Simulation summary

1. Ge₂PtY (Immm), r2SCAN-relaxed structure, a < b < c: HSE06 + Boltzmann transport with a constant mean free path (remark: not checked against measurements) transverse orbital magnetoresistance Δρ/ρ at Bλ = 100 T nm (averaged over three axes) 3.1 %, transverse orbital magnetoresistance Δρ/ρ at Bλ = 1000 T nm (averaged over three axes) 67 %, longitudinal orbital MR (three-axis average, field × mean free path = 100 T nm) 1.5 %, longitudinal orbital MR (three-axis average, field × mean free path = 1000 T nm) 26 %